| formula | symmetry | system | method | remark | result |
|---|---|---|---|---|---|
| bare bixbyite Y2O3(111) | - | surface Y atom (bonded to 5 O, and to O of the adsorbate; 1.0 Å below the adsorbate-free surface's top heavy atom) beside intact adsorbed MoO2Cl2, coverage 0.52 per nm² | PBEsol ΔSCF on r2SCAN+rVV10 geometries | its lab check passed, but had no case like this; partly dissociated, with a bond stretched by over 18%; at best metastable, as a reacted form is lower; less sure for a transition metal in a compound | ΔBE(Y 3d5/2) vs. the substrate peak 0.43 eV |
| SiH$_3$N(CH$_3$)$_2$ on CH$_2$CHCH$_2$-covered, Si-terminated CoSi$_2$(111) (CH$_2$CHCH$_2$ coverage 6.3 nm⁻²) | - | surface cell area 1.12 nm² | RPBE//rev-vdW-DF2 | the same calculation in rev-vdW-DF2 missed its lab check on clean surfaces; the surface itself rearranges; the search may have missed a lower arrangement of the layer; it binds differently on the clean surface | change in E$_{ads}$ with respect to the pristine surface (positive = less strongly bound) 0.14 eV |
| hydroxylated Al$_2$O$_3$(0001) of the α phase, with 15.3 bridging OH groups per nm² | - | reaction O-H* + O-Al(OMe)2* → (O)2Al(OMe)* + MeOH (later ligand exchange; following O-H* + Al(OMe)3 → O-Al(OMe)2* + MeOH; the grafted Al is bonded to one O and two OH of the surface), 1.37 nm² supercell | transition-state theory on RPBE//r2SCAN+rVV10 | r2SCAN+rVV10 missed its lab check on barriers | base-10 logarithm of the rate constant in s⁻¹ for crossing the activation barrier at 100 °C 9.3; base-10 logarithm of the rate constant in s⁻¹ for crossing the activation barrier at 200 °C 10.1; base-10 logarithm of the rate constant in s⁻¹ for crossing the activation barrier at 300 °C 10.7; base-10 logarithm of the rate constant in s⁻¹ for crossing the activation barrier at 400 °C 11.0 |
| Si-H bond oxidation by H$_2$O$_2$ in aqueous solution (Si cluster model SiH(SiH$_3$)$_2$-H) | - | with 4 extra water molecules treated explicitly, 1 mol L⁻¹ etchant, oxidation via a multistep mechanism | PBE0-D3(BJ)/SMD//B3LYP-D4 | this method missed its lab check; in ωB97M-V/SMD it lies below a neighboring minimum, so is no barrier from that side | ΔG‡(TS1) relative to separated reactants (Si–O formation + 2 H transfers, 25 °C) 89.0 kJ mol⁻¹ |
| C | Fd-3m | Na on C's site, charge -2, spin 1/2, about C3v symmetry, nucleus: C with 4 C at 1.52 to 1.54 Å, 3.63 Å from the atom with the most spin, mean of 3 alike | hybrid DFT (HSE06) | - | smallest-magnitude principal component of the carbon-13 HFC tensor 9.38 MHz; ¹³C hyperfine tensor eigenvalue with the second-largest absolute value 9.63 MHz; principal ¹³C hyperfine coupling constant of largest magnitude 14.8 MHz; core contribution to A$_{iso}$(¹³C) -1.33 MHz |
| reaction SiCl$_3$* → SiCl$_2$* + Cl* on Ru/Si-terminated CsCl-type RuSi(110) precovered with 14.4 Si per nm² | - | surface cell area 0.97 nm² | r2SCAN+rVV10//rev-vdW-DF2 | not checked against measurements; the surface itself rearranges | energy change of the surface reaction, each species adsorbed on its own -0.04 eV |
| amorphous In-Ga-Zn oxide (In:Ga:Zn = 1:1:2) | - | O atom (bonded to 2 Ga and 1 Zn; 3.37 Å from the defect) at an O vacancy with one H 2.2 Å away (charge -1; as H on metal; the missing O was bonded to 2 Ga and 1 Zn; the metals nearest to the vacant site are Ga at 1.6 Å, Zn at 1.7 Å, Ga at 2.7 Å, Zn at 3.1 Å and Zn at 3.2 Å) | DFT (r2SCAN) | such values missed their lab check; a learned potential made the glass; metals trap two of the electrons, and in HSE06 such forms are almost never as stable as charge +1; includes a lasting rearrangement of the glass | C_Q(¹⁷O) 5.21 MHz; EFG asymmetry parameter η 0.54 |
| Ca2 Cd1 Pt2 | Immm, orthorhombic | orientation-averaged, single crystal, diffuse surface scattering (p = 0) | r2SCAN with spin–orbit coupling + a Boltzmann size-effect model | not checked against measurements; its bulk resistivity comes from a calculation that missed its lab check | resistivity at 295 K for a film thickness of 5 nm 29.2 micro-ohm cm; resistivity at 295 K for a film thickness of 10 nm 21.2 micro-ohm cm; resistivity at 295 K for a film thickness of 20 nm 16.9 micro-ohm cm; resistivity at 295 K for a film thickness of 50 nm 14.2 micro-ohm cm |
| SiO$_2$ (amorphous, F coverage 4.1 nm⁻²) | - | etch step (*O)SiF3 + NF3(g) → *ONF2 + SiF4(g) (NF3 breaking the last Si-O back bond; once the site has reacted with 1 HF), at the silicon atom originally bound to fluorine at 1.56, 1.57 and 1.57 Å and to oxygen at 1.61 Å, with the 1.61 Å bond being cleaved, 1.45 nm² slab model | HSE06-D3(BJ)//r2SCAN+rVV10 | r2SCAN+rVV10 missed its lab check on barriers; a lower path may exist; one patch of a glass that a learned potential made; one site of one small amorphous model; the surface is metastable, as it has a lower form | reaction barrier measured from the adsorbed initial state 2.47 eV; E$_{TS}$ (relative to separated reactants) 2.35 eV; E$_a$,rev (from adsorbed products) 2.74 eV; largest forward energy span between any two states of the reaction profile, including desorption 2.47 eV |
| tetragonal strontium titanate | - | ruthenium at the titanium position, charge -1, spin 1/2, about C4h symmetry, nucleus: Ti with 6 O at 1.90 to 1.99 Å, 3.88 Å from the atom with the most spin, mean of 4 alike | DD-PBE0 on HSE06 geometries | some of the distortion may be the host's own | net spin within the atom's Voronoi cell 0.004 electrons |
| Na-doped ZnSe (F-43m, 6.25% of Zn sites substituted, 1.4×10²¹ cm⁻³) | - | periodic dopants in the neutral charge state, lattice vectors of the r2SCAN-relaxed undoped host, spin-orbit effects omitted | DFT (r2SCAN) | not checked against measurements | penetration of the Fermi level into the valence band of the impurity-free host with as many holes in a uniform negative background 0.223 eV |
| baddeleyite-type hafnium oxide | - | tin at the hafnium position neighboring a native oxygen interstitial, charge +1, spin 1/2, about C1 symmetry, nucleus: O with 3 Hf at 2.07 to 2.13 Å and 1 O at 2.18 Å, 2.18 Å from the atom with the most spin | hybrid DFT (HSE06) | - | p-orbital spin population in the atom's PAW sphere 0.183 electrons |
| magnesium at the Σ19 (331)[1$\bar{1}$0] symmetric tilt grain boundary in face-centered cubic copper | - | one segregated atom for every 1.11 nm² of boundary | DFT (PBEsol) | the same calculation in r2SCAN missed its lab check | E$_{seg}$,min (from a bulk Cu substitutional site, negative if bound) -0.37 eV |
| RuCl4 adsorbed on Ru(0001) precovered with 23.6 B per nm² | - | 1.02 nm² cell | rev-vdW-DF2 | this method missed its lab check on clean surfaces; the surface itself rearranges; a bond is so stretched that an adsorbate may be little more than its pieces; an adsorbed state may be short-lived; it may split as it lands; the layer has a lower arrangement that the search missed; the search may have missed a lower arrangement of the layer | change in E$_{ads}$ with respect to the pristine surface (positive = less strongly bound) 1.54 eV |
| reaction SiH2Cl2* → SiH2Cl* + Cl* on Si-terminated MnP-type RhSi(011) (axes b < a < c) precovered with 4.4 CH2CHCH2 per nm² | - | surface cell area 1.58 nm² | rev-vdW-DF2 | the barrier may be too high, as the path starts above the reactants' lowest state; the layer rearranges into a higher form than its reference, and a lower one may exist | d(Si–Cl) at the transition state for the bond being cleaved 2.22 Å; magnitude of the TS imaginary frequency with the slab atoms held fixed 234 cm-1; q$_{Bader}$(ads) at the TS -0.27 e; ZPVE correction to the forward barrier height -0.03 eV |
| otherwise H-passivated Si(001)-(2 × 1) surface | - | reaction C3H7* → H* + C3H6(g) (β-hydride elimination; the group's β H atom goes to the Si atom that bore the alkyl) at the two atoms of one dimer (Si-C3H7 and Si-H), 2.36 nm² supercell | HSE06-D3(BJ)//r2SCAN+rVV10 with a ωB97M-V cluster correction | not checked against measurements | reaction energy ΔE with the products at infinite separation 1.57 eV; ΔE$_{rxn}$ to the adsorbed products, prior to product desorption 1.36 eV; energy cost of releasing the product molecule from the surface into the gas phase 0.22 eV |
| gas-phase dissociation YH(OiPr)2⁻ → Y(OiPr)2⁻ + H | - | - | ωB97M-V//ωB97X-D3(BJ) | not checked against measurements | dissociation energy at 0 K 2.67 eV |
| the aqueous equilibrium [CrO2(OH)2] + C2H5NO2 ⇌ [CrO3(C2H5NO2)] + H2O | - | ligand, in any protonation state: glycinate | ωB97M-V/C-PCM//B3LYP-D4 with no outer waters | not checked against measurements, and ωB97M-V/SMD's mean absolute error on binding constants is 9.3 log units | decimal logarithm of the equilibrium constant K at 25 °C 4.4 |
| diamond-cubic germanium | - | substitutional bismuth neighboring substitutional phosphorus, at the experimental lattice constants, +1 charge state, spin-1/2, near-Cs symmetry | r2SCAN on HSE06 geometries | this charge is never the stable one | net spin magnetization summed over all Bi sites 0.11 electrons; net spin magnetization summed over all Ge sites 0.66 electrons; net spin magnetization summed over all P sites 0.23 electrons |
| cyclo[C(CH)CHCHCHCH] adsorbed on Si-terminated HfSi(210) (axes b < c < a) | - | - | r2SCAN+rVV10//rev-vdW-DF2 | the same calculation in rev-vdW-DF2 missed its lab check | E$_f$ (vs. CH$_4$(g), H$_2$(g)) 6.91 eV |
| rutile germanium dioxide | - | zinc interstitial migration, path: the lowest for long-range travel along one line, charge +2 | DFT (PBEsol) | not checked against measurements | lowest eigenvalue of the saddle-point elastic dipole tensor relative to the orientation-averaged ground state (positive for lattice expansion) 0.1 eV; second-largest eigenvalue of the migration dipole tensor P$_{sad}$ − ⟨P$_{gs}$⟩, ground state averaged over its orientations, positive sign for dilation 0.1 eV; ΔP$_{max}$, largest principal elastic dipole of the transition state after subtracting the orientation-averaged ground-state dipole (positive for dilatation of the crystal) 0.8 eV |
| a-InZnO (In:Zn = 1:5) | - | O atom (bonded to 4 Zn at 1.94 to 2.02 Å) (the higher in coupling of 2 such), pristine structure from quench run 4 | r2SCAN with semicore states | such values missed their lab check; a learned potential made the glass | C_Q(¹⁷O) 1.34 MHz |
| gas-phase dissociative ionization e⁻ + Sc(NH2)(NEtMe)2 → Sc(NEtMe)2⁺ (rearranged) + NH2 + 2 e⁻ | - | - | B2GP-PLYP-D3(BJ)//ωB97X-D3(BJ) | not checked against measurements | thermochemical reaction threshold ΔE(0 K) 9.12 eV |
| tantalum nitride (TaN) | P$\bar{6}$m2, hexagonal | V_N–Ar complex, Ar adjacent to 6 Ta and 8 N | DFT (r2SCAN) | not checked against measurements; the small cell strains the interstitial, raising its energy; a lower, broken-up form of the interstitial isn't counted | E$_b$ of interstitial Ar to the vacancy (no ZPE, E$_b$ > 0 for attraction) 7.74 eV; E$_{bind}$(Ar_i–vacancy) incl. ZPE (attraction positive) 7.74 eV |
| niobium phosphide (NbP) | I4$_1$md, tetragonal | freestanding 0.66 nm thick membrane with (112) surface orientation, made, asymmetric slab of 6 atomic layers, ordered H adlayer of 3.4 atoms/nm² on the Nb-terminated top surface, T = 300 K, transport along [1$\bar{1}$0] | PBEsol + non-self-consistent spin-orbit coupling on rescaled r2SCAN geometries | not checked against measurements | Sharvin conductance per unit width 2.65 G₀/nm; ballistic conductance normalised to cross-sectional area 0.316 ×10¹⁵ S/m²; Sharvin conductance per unit area relative to the bulk value 4.89; bulk-normalized conductivity (CRTA, same τ as bulk) 2.12 |
| RhCl(CO)$_2$* + Si* → Rh(CO)$_2$* + SiCl* on Rh(211) predosed to 3.7 Si per nm² | - | surface cell area 1.07 nm² | rev-vdW-DF2 | - | d(Rh–Cl) at the transition state for the bond being cleaved 3.51 Å; Cl–Si distance in the transition state, forming bond 2.65 Å; magnitude of the TS imaginary frequency with the slab atoms held fixed 58 cm-1; q$_{Bader}$(ads) at the TS -0.48 e; ZPVE correction to the forward barrier height -0.02 eV |
| Ga$_2$O$_3$ with an amorphous structure | - | O atom (bonded to 3 Ga; 3.17 Å from the defect) at an O vacancy (charge 0; the missing O was bonded to 3 Ga; nearest metals Ga at 1.4 Å, Ga at 1.7 Å, Ga at 2.5 Å, Ga at 3.3 Å and Ga at 3.4 Å) | HSE06 on r2SCAN geometries | such values missed their lab check; a learned potential made the glass | C_Q(¹⁷O) 5.76 MHz |
| bare TiN(100) surface | - | reaction SiHCl3 → SiHCl2* + Cl* (dissociative adsorption), 1.16 nm² surface cell | rev-vdW-DF2//r2SCAN+rVV10 | r2SCAN+rVV10 missed its lab check on barriers | activation energy with respect to the adsorbed reactant 0.36 eV; TS energy vs. separated reactants -1.30 eV; activation energy of the reverse reaction 0.23 eV |
| atomic H adsorbed on Si-terminated C54-TiSi2(111) precovered with 17.6 H per nm² | - | surface cell area 1.36 nm² | rev-vdW-DF2 | this method missed its lab check on clean surfaces; the surface itself rearranges; the layer has a lower arrangement that the search missed; the search may have missed a lower arrangement of the layer; may include a further rebuilding of the surface | formation energy E$_f$ with respect to gaseous H$_2$ -0.23 eV; change in E$_{ads}$ with respect to the pristine surface (positive = less strongly bound) 0.03 eV |
| HCN(a) → CH(a) + N(a) on RuAl(110)-Al/Ru | - | - | RPBE//rev-vdW-DF2 | - | forward barrier E$_a$,fwd, referenced to the adsorbed reactant 1.46 eV; apparent activation energy relative to the gas-phase reactant -0.02 eV |
| missing oxygen atom with 2 added hydrogen atoms near the interface of SiO$_2$ with the polar faces of GaN | - | GaN(0001)/a-SiO$_2$, Ga face, interface 1, distance 2.5 Å into a-SiO$_2$ | DFT (r2SCAN) | one site in one model; the defect moves or rebonds away from this site; the same calculation in HSE06 missed its lab check | energy of the +2/0 transition level relative to the valence-band edge of GaN 1.35 eV |
| HZO (HfZrO$_4$) | Pc, monoclinic | sulfur at the oxygen position, polar orthorhombic phase, Hf and Zr in alternate (001) planes, charge +1, spin 1/2, on the O site with 2 Hf and 1 Zr at a mean 2.11 Å, about C1 symmetry, nucleus: Hf with 6 O at 2.03 to 2.25 Å and 1 S at 2.37 Å, 2.37 Å from the atom with the most spin | PBEsol on HSE06 geometries | this charge is never the stable one | net spin within the atom's Voronoi cell -0.007 electrons |